Simulation summary

La8AsSe4S3 (#166), neutral lanthanum-site vacancy (V_{La}) (next to 3 S and 3 Se), 32-atom cell by DFT (PBEsol) => density of states within about 0.4 eV of the Fermi level 0.483 states/eV per atom
VCo3 (#221), iron substituting for vanadium (Fe_{V}), 1 in 8 by r2SCAN meta-GGA (remark: doubtful) => density of states within about 0.4 eV of the Fermi level 0.762 states/eV per atom, spin polarisation near the Fermi level -81.95 %, net spin moment of the cell 21.19 μB, largest spin moment on one atom 3.061 μB